Simulation summary

With r2SCAN+rVV10//rev-vdW-DF2, we obtain for Mo(NH3)(CO)5* dissociation to Mo(CO)5* + NH3* on β-Mo2N(001) (Mo/N termination) (remark: the same calculation in rev-vdW-DF2 missed its lab check; only an estimate, as no saddle converged; further bonds break past the saddle) an E_a from the adsorbed reactant of 1.10 eV.
With r2SCAN on HSE06 geometries, we obtain for a pair made of a C-on-P substitution and a Cd-on-In substitution in zinc-blende InP (charge -1, spin 1/2, about C3v symmetry) a combined contribution of all carbon atoms to the net spin magnetisation of 0.67 electrons, a combined contribution of all cadmium atoms to the net spin magnetisation of 0.05 electrons, a combined contribution of all indium atoms to the net spin magnetisation of 0.01 electrons and a combined contribution of all phosphorus atoms to the net spin magnetisation of 0.28 electrons.
Calculations on a pair made of a Mg-on-Ga substitution and a N vacancy in hexagonal GaN (net spin 0 μB at charge +2 and 1 μB at charge +1) with r2SCAN meta-GGA (remark: one charge is never the lowest (negative U)) yield a configuration coordinate displacement ΔQ for the +2/+1 transition of 3.72 amu^½ Å and a max. atomic displacement, +2/+1 of 0.25 Å.
Calculations on the band of the Al-O stretch of OH bonded to two Al (mixed with the bend of OH bonded to two Al; 2 modes per cell) at the reacting site after the step Ru(dmbd)(CO)3 → Ru(dmbd)(CO)2* + CO (dmbd = 2,3-dimethylbutadiene) on hydroxylated α-Al2O3(0001), with 15.3 bridging OH per nm² (1.4 nm² cell) with r2SCAN+rVV10 (remark: the product may have lower forms; less sure, as it couples to atoms that were held) yield a weight of the assigned motion in the band of 57 %.
With r2SCAN ΔSCF on r2SCAN+rVV10 geometries, we obtain for a surface Hf atom (bonded to 6 O, and to Cl of the adsorbate; 1.9 Å below the adsorbate-free surface's top heavy atom; one of 2 alike) beside reacted PCl3 (split into Cl2P (on Hf and O) and Cl (on Hf)) on hydroxylated monoclinic HfO2(-111), with 2.3 terminal OH and 2.3 bridging OH per nm² (coverage 0.76 per nm²) (remark: its lab check passed, but had no case like this; its calibration, in a metal, may not carry over; other products may be lower; less sure for a transition metal in a compound) a Hf 4f7/2 binding energy (referenced to the vacuum level of the adsorbate-free surface, calibrated to one measured line) of 21.35 eV.
With HSE06 hybrid DFT, we obtain for a pair made of an Al-on-Si substitution and a C-on-Si substitution in alpha-quartz SiO2 (P3221, #154) (in its lowest form at each charge) (remark: not checked against measurements) a ΔE_f (q = -1, E_F = E_VBM) at a hydrostatic volume change ΔV/V_0 = -1.5% of -58 meV, a ΔE_f (q = -1, E_F = E_VBM) at a hydrostatic volume change ΔV/V_0 = +1.5% of 56 meV, a strain-induced shift in formation energy under -2% in-plane biaxial strain on (001), q = -1, E_F = E_VBM of -121 meV, a strain-induced shift in formation energy under +2% in-plane biaxial strain on (001), q = -1, E_F = E_VBM of 106 meV, a ΔE_form (-1% strain, uniaxial stress ∥ [100], q = -1, E_F at VBM, most stable orientation) of -58 meV and a ΔE_form (+1% strain, uniaxial stress ∥ [100], q = -1, E_F at VBM, most stable orientation) of -21 meV.
Calculations on an O atom (bonded to 3 In; 2.83 Å from the defect) at an O vacancy (charge 0; the missing O was bonded to 2 In and 1 Ga; nearest metals In at 1.3 Å, In at 1.9 Å, Ga at 2.6 Å, Zn at 3.1 Å and In at 3.9 Å) in amorphous In-Ga-Zn-O (In:Ga:Zn = 4:1:1) with LAK on r2SCAN geometries (remark: such values missed their lab check; a learned potential made the glass) yield a C_Q(¹⁷O) of 4.38 MHz.
With r2SCAN+rVV10, we obtain for the band of the Ru-C stretch of CH2 bonded to C and Ru (mixed with the skeletal bend at C bonded to three C and Ru; the lower in wavenumber of 2 such; one mode per cell) at the reacting site after the step Ru(dmbd)(CO)3 → Ru(dmbd)(CO)2* + CO* (dmbd = 2,3-dimethylbutadiene) on bare Al(111) surface (1.1 nm² cell) (remark: not checked against measurements; the product may have lower forms) a per-cell infrared absorption intensity for light polarized normal to the surface of 0.0 km/mol.